* ordered Sn0.25Si0.75O2 (space group Cmmm), Sb_Si center (site 2 of 2), substituted fraction x = 1/6: DFT (PBEsol) computed widest gap near the Fermi level 1.405 eV, computed gap between filled and empty levels 0.000 eV
* YSc2In2N5 (space group R-3m), neutral Cu interstitial, 30-atom cell: DFT (PBEsol) largest shift of a host atom 0.404 Å
* SnSi5C6 (space group R3), V_Si^{0} center (site 3 of 3), 24-site supercell: revPBE (remark: doubtful: the moment doesn't fit the electron count, so bands are partly filled on this k-mesh) net spin moment of the cell 1.609 μB, largest spin moment on one atom 0.556 μB
* BiSb3Te6, I_Te center (site 5 of 6) in a sheet, substituted fraction x = 1/12: DFT (PBEsol) (remark: doubtful) work function 4.3 eV